Calculated properties

When aluminum nitride (P63mc) (wurtzite structure, in shear on (0001) along [1-100], other stresses relaxed) is calculated with PBEsol (remark: the same calculation in r2SCAN missed its lab check), the τ_ideal (true shear stress, first peak) is 18.9 GPa.

When an N atom (in C6H18HfN3; bonded to 2 C and Hf; one of 2 alike) of the adsorbed product of the step O-H* + Hf(NMe2)4 → O-Hf(NMe2)3* + HNMe2 on a-InGaZnO4 with OH coverage of 6.9 nm⁻² (coverage 0.86 per nm²) is calculated with HSE06 ΔSCF on r2SCAN+rVV10 geometries (remark: not checked against measurements; one small patch, and a learned potential made the glass; the surface is metastable, as it has a lower form; the product may have lower forms), the N 1s binding energy shift relative to N bonded to 2 C and one Hf in gas-phase TDMAH is -0.58 eV.

When interstitial Cl in rutile TiO2 (P42/mnm) (in the growth that favours it most, with chemical potentials relative to the elements of -1.2 eV for Cl) is calculated with r2SCAN with HSE06 band edges (remark: a lower state may be missing; not checked against measurements), the formation energy at the VBM for charge state 0 is 6.77 eV.

When N on O's site next to interstitial H in monoclinic HfO2 (P21/c) (charge +1, spin 1/2, on the O site with 3 Hf at a mean 2.08 Å, about C1 symmetry, nucleus: Hf with 6 O at 2.05 to 2.24 Å and 1 N at 2.17 Å, 2.17 Å from the atom with the most spin) is calculated with HSE06 (remark: this charge is never the stable one; the isotropic part lacks core polarization), the Hf-177 isotropic HFCC is -16.8 MHz and the dipolar ¹⁷⁷Hf hyperfine coupling constant T (A∥ = a_iso + 2T) is 0.38 MHz.

We ran r²SCAN on the Σ3 (11-1)/(-1-15)[1-10] asymmetric tilt grain boundary in fcc Ir and found that its distance from the center of the largest interstitial hole to the nearest nucleus is 2.07 angstrom.

When the etch step (*Ge)3GeCl + H2O(g) → (*Ge)3Ge(OH) + HCl(g) (H2O replacing Cl) on Ge(111) surface with each topmost Ge atom bonded to one Cl atom (1.25 nm² cell) is calculated with r2SCAN+rVV10 (remark: its k-points omit Γ, so the gap may be too wide), the computed E_gap (thin slab, incl. surface states, before reaction) is 1.37 eV, the computed E_gap (thin slab, incl. surface states, TS) is 1.37 eV and the computed E_LUMO − E_HOMO of the reacted thin slab (surface states counted, any gas product removed) is 1.38 eV.

We ran RPBE//r2SCAN+rVV10 on the reaction iPrOH → C3H7O* + H* (by C-H scission; iPrOH = isopropanol) on pristine W(110) (1.13 nm² cell) (remark: not checked against measurements) and found that its reaction energy before product desorption, relative to the separated reactants is -0.31 eV.

When a C atom (in C6H18HfN3; bonded to 3 H and N; C-N 1.45 Å) of the adsorbed product of the step Hf(NMe2)4 → Hf(NMe2)3* + NMe2* on bare Rh(111) surface (coverage 1.01 per nm²) is calculated with r2SCAN ΔSCF on r2SCAN+rVV10 geometries (remark: its lab check passed, but had no case like this; the product may have lower forms; the hole is probably overscreened in this small cell), the binding energy E_b of the carbon 1s level with respect to the Fermi energy after calibration to one experimental line is 285.64 eV.

We ran r2SCAN+rVV10 on a free-standing ZrO2 slab (parent phase: tetragonal P42/nmc, orientation: (110), cation layers: 5) (indexed on a 3.6 × 3.6 × 5.2 Å cell, bare, held to its symmetry) (remark: not checked against measurements; keeps its phase only while its symmetry is held; the k-mesh can miss a band edge) and found that its electron affinity from the bulk CBM, averaged over both surfaces is 3.51 eV.

We ran rev-vdW-DF2 on solid Cu4(C3F5O2)4 (C3F5O2 has SMILES O=C([O-])C(F)(F)C(F)(F)F) (molecular crystal, space group P-1, 2 formula units per primitive cell, an ordered model of a disordered crystal) (remark: this method missed its lab check on differences between like compounds; melting and decomposition are ignored; this method overstates metal-organics' vapor pressures, on average over tenfold; the crystal's bond lengths may be wrong, to judge by measurements; a very soft mode may overstate the entropy and pressure; this functional's sublimation energies depend on the pseudopotentials) and found that its log10 of the vapor pressure in Pa at 25 °C is -4.9, its log10 of the vapor pressure in Pa at 100 °C is 0.2, its log10 of the vapor pressure in Pa at 150 °C is 2.6, its log10 of the vapor pressure in Pa at 200 °C is 4.5 and its T_sub at a vapor pressure of 1 Torr is 412 K.

We ran r2SCAN+rVV10 on a short-circuited CoSi2(111)/GaN(0001)/CoSi2(111) capacitor with a wurtzite film and Si-terminated electrodes (8 cation planes thick, fluorite-type CoSi2 strained to fit the film, abrupt single-domain model, at the interface that the polarization points toward) (remark: not checked against measurements; an electrode reconstructed) and found that its areal density of Ga(film)–Si(electrode) contacts is 8.6 per nm², its closest Ga(film)···Si(electrode) contact is 2.45 angstrom, its mean contact distance between the film's gallium and the electrode's silicon atoms is 2.48 angstrom, its areal density of Ga(film)–Co(electrode) contacts is 2.9 per nm², its closest Ga(film)···Co(electrode) contact is 2.56 angstrom and its mean contact distance between the film's gallium and the electrode's cobalt atoms is 2.56 angstrom.

We ran PBEsol on r2SCAN geometries on an extra Sn atom in hydrogenated amorphous silicon carbonitride (SiCN:H) with 39% H (mean over cells' lowest sites) (remark: not checked against measurements; the glass is a bond-switching model) and found that its (2+/0) charge transition level above the VBM is 0.84 eV.

When a Cl atom (in Cl3Hf; bonded to Hf; one of 3 alike) of the adsorbed product of the step Si-H* + HfCl4 → Si-HfCl3* + HCl on Si(111), with one H on each top Si atom (coverage 0.87 per nm²) is calculated with PBEsol ΔSCF on r2SCAN+rVV10 geometries (remark: its lab check passed, but had no case like this; the product may have lower forms), the Cl 2p3/2 core-electron binding energy (CEBE) from the adsorbate-free substrate's vacuum level on a scale anchored to one measured line is 204.52 eV.

When an aluminum-for-yttrium substitution (Al_Y) in bixbyite yttrium oxide (in its lowest form at each charge) is calculated with HSE06 (remark: the supercell may bias an open shell's anisotropy; not checked against measurements), the Fermi level above E_V at which the stable charge state changes between +1 and 0, for a hydrostatic volume change of -1.5% is 0.844 eV, the Fermi level above E_V at which the stable charge state changes between +1 and 0, for a hydrostatic volume change of +1.5% is 0.892 eV, the ε(+1/0) − E_VBM at -2% (001) biaxial strain, lowest-energy orientation is 0.847 eV, the ε(+1/0) − E_VBM at +2% (001) biaxial strain, lowest-energy orientation is 0.842 eV, the defect level E(+1/0) − E_v in the most stable orientation, uniaxially stressed along [110] to -1% strain is 0.864 eV and the defect level E(+1/0) − E_v in the most stable orientation, uniaxially stressed along [110] to +1% strain is 0.850 eV.

We ran TASK on r2SCAN geometries on P-doped SiGe (F-43m, 3.7×10²⁰ cm⁻³, 1.56% of Si sites substituted) (ordered alloy, periodic array of neutral dopants, at the undoped r2SCAN lattice, no spin-orbit coupling) (remark: not checked against measurements) and found that its Fermi energy measured from the bottom of the conduction band in the dopant-free host with as many added electrons and a uniform neutralizing background is 0.148 eV.

When the reaction AlH(Cp)* → AlH* + (Cp)* on Al/Rh-terminated RhAl(110) is calculated with RPBE//rev-vdW-DF2 (remark: this method puts whole depositions too far uphill), the reaction energy relative to isolated adsorbed species, without coadsorbate interactions is -0.07 eV.

We ran PBEsol ΔSCF on r2SCAN+rVV10 geometries on a C atom (in C4F6; bonded to 2 C and F) of reacted hexafluorobutadiene (turned into C5H3F6 (with CH3 from the slab, on Si)) on α-cristobalite SiO2(101) with 4.9 Si-CH3 per nm² (coverage 0.61 per nm²) (remark: not checked against measurements; other products may be lower) and found that its core-level C 1s binding-energy shift (relative to C bonded to 2 C and F in gaseous C4F6) is -1.58 eV.

We ran ωB97M-V//ωB97X-D3(BJ) on dissociative electron capture by gaseous Si(SiH3)Cl to give Si(SiH3) + Cl⁻ (remark: not checked against measurements) and found that its thermodynamic threshold (T = 0 K) is 0.82 eV.

When [Fe(H2O)6]³⁺ + C6H5O⁻ ⇌ [Fe(C6H5O)(H2O)5]²⁺ + H2O in water (ligand, in any protonation state: phenolate) is calculated with r2SCAN-D4/SMD//B3LYP-D4 with no outer waters (remark: the same calculation in ωB97M-V/SMD missed its lab check; the method's mean absolute error on like measurements is 8.8 log units; a ligand is largely a radical, so the oxidation state is only formal), the log stability constant (log₁₀ K) at 25 °C is 26.8.

We ran ωB97X-D3(BJ) on the reactant complex (RC) for the ligand-exchange reaction HfCl4 + SiH3N(CH3)2 → Hf(N(CH3)2)Cl3 + SiH3Cl in the gas phase (singlet) and found that its r(Si–Cl) for the bond made in the reaction is 3.23 angstrom and its Mayer bond order for the silicon–chlorine bond established in the course of the reaction is 0.05.

We ran r2SCAN on HSE06 geometries on the hydrogen–vacancy complex (H_i–V_Si) in 4H-silicon carbide (P63mc) (4H polytype, charge -1, spin 1, on the hexagonal site of Si, about C3v symmetry, nucleus: C with 4 Si at 1.88 to 1.90 Å, 2.97 Å from the atom with the most spin, mean of 3 alike) (remark: in a test radical the isotropic part was over 25% off the all-electron value) and found that its ¹³C isotropic hyperfine parameter a_iso is 5.40 MHz and its dipolar ¹³C hyperfine coupling constant T (A∥ = a_iso + 2T) is 1.38 MHz.

We ran ωB97M-V//PBE0-D3(BJ) on gaseous IrI4 and found that its energy of the quartet relative to the doublet is 40.8 kJ/mol.

When Sr2Pd (Pnma) (r2SCAN structure, axes b < a < c) is calculated with r2SCAN + SOC, the specific Sharvin conductance, (001) plane is 0.186 ×10¹⁵ S/m², the specific Sharvin conductance, (100) plane is 0.169 ×10¹⁵ S/m², the specific Sharvin conductance, (010) plane is 0.153 ×10¹⁵ S/m², the specific Sharvin conductance, (110) plane is 0.163 ×10¹⁵ S/m², the specific Sharvin conductance, (101) plane is 0.179 ×10¹⁵ S/m² and the specific Sharvin conductance, (011) plane is 0.166 ×10¹⁵ S/m².

When the gas-phase dissociation BF3(NHMe2) → BF2(NHMe2) + F is calculated with CCSD(T)//ωB97X-D3(BJ) (remark: not checked against measurements), the 0 K bond dissociation energy is 7.42 eV.

We ran rev-vdW-DF2 on RuO(MeCp) adsorbed on Ru(0001) (remark: this method missed its lab check) and found that its ΔE_form (ref. Ru(s), CH4(g), H2O(g), H2(g)) is 5.33 eV.

When β-Ga2O3 (C2/m) with H on 2.78% of the O sites (1.6×10²¹ cm⁻³) (periodic array of neutral dopants, site beside 3 Ga (1 of them tetrahedral), at the undoped r2SCAN lattice, site symmetry m, no spin-orbit coupling) is calculated with TASK on r2SCAN geometries (remark: not checked against measurements; another form is close in energy, and other methods may prefer it; the mass is rough, as the band is strongly mixed), the relative band velocity at E_F (doped/undoped, with the dopant-array band-folding correction) is 0.75.

When LuOs2Si2 (I4/mmm) is calculated with r2SCAN + SOC (remark: not checked against measurements), the specific Sharvin conductance, (001) plane is 0.654 ×10¹⁵ S/m², the specific Sharvin conductance, (100) plane is 0.568 ×10¹⁵ S/m², the specific Sharvin conductance, (110) plane is 0.540 ×10¹⁵ S/m², the specific Sharvin conductance, (101) plane is 0.586 ×10¹⁵ S/m², the specific Sharvin conductance, (111) plane is 0.541 ×10¹⁵ S/m² and the orientation-averaged ballistic conductance per unit area is 0.597 ×10¹⁵ S/m².

We ran r²SCAN on tetragonal (P42/nmc) ZrO2 with Ba on 3.12% of the cation sites and compensating vacancies on 1.56% of the O sites (clamped to the polar phase's (001) plane at 0% biaxial strain, in its own lowest orientation, one quasi-random Zr31BaO63 cell) (remark: not checked against measurements; the tetragonal cell is distorted, and is tetragonal only on average) and found that its average high-frequency dielectric constant ε_∞ is 4.97.

When monoclinic P21/c Hf0.5Zr0.5O2 with 6.25% cation-site Sc doping and 1.56% of O sites vacant for charge compensation (clamped to the polar phase's (001) plane at +3% biaxial strain, in its own lowest orientation, one quasi-random Hf15Zr15Sc2O63 cell) is calculated with HSE06 on r2SCAN+rVV10 geometries (remark: not checked against measurements), the computed VBM–CBM gap (counting any defect levels) is 5.07 eV.

When a two-atom system of uncharged Ga and Re in free space (lowest electronic state found, relative to the separate atoms) is calculated with scalar-relativistic Hartree-Fock (remark: not checked against measurements; lacks spin-orbit coupling, which matters here), the E_int at R = 1 Å is 176.7 eV, the E_int at R = 1.1 Å is 113.7 eV, the E_int at R = 1.2 Å is 74.33 eV, the E_int at R = 1.3 Å is 49.56 eV, the E_int at R = 1.4 Å is 32.59 eV and the E_int at R = 1.5 Å is 21.51 eV.

We ran ωB97M-V/SMD//B3LYP-D4 on the aqueous cleavage of the Sn-O bond of Sn(OH)3-OGa(OH)2(H2O) (a cluster model of an oxide of In, Ga, Zn or Sn, such as IGZO or ITO) by HF2⁻ (3 further explicit waters, etchant at 1 mol/L, a path on which the metal first binds the new group) (remark: this method missed its lab check; includes the metal's uptake of water; the metal may hold too few waters; forms with a further bridge, which can be much lower, were left out) and found that its E_elec(RC) rel. to isolated reactants is -136.2 kJ mol⁻¹, its TS1 electronic energy relative to the free reactants (Sn-F bond forms) is -105.1 kJ mol⁻¹, its electronic energy of the uncleaved intermediate with a new non-water group attached to the metal, relative to the sum of the isolated reactant energies is -171.7 kJ mol⁻¹, its ΔE_elec of the Sn–O bond-breaking transition state TS2 vs. separated reactants is -131.2 kJ mol⁻¹ and its E_elec(PC) rel. to isolated reactants is -181.0 kJ mol⁻¹.

We ran harmonic transition-state theory on optB88-vdW//rev-vdW-DF2 on the step in which adsorbed CHC(C)O and adsorbed O react to give adsorbed CC(C)O and adsorbed OH on Mo(321) (remark: the same calculation in rev-vdW-DF2 missed its lab check on barriers) and found that its log10 of the forward rate constant in s⁻¹ at 200 °C, per site at unit coverages is -6.5, its log10 of the forward rate constant in s⁻¹ at 300 °C, per site at unit coverages is -3.0, its log10 of the forward rate constant in s⁻¹ at 400 °C, per site at unit coverages is -0.6 and its log₁₀(k_−1/s⁻¹), reverse step, per site with θ = 1 for each reacting adsorbate, T = 300 °C is 3.5.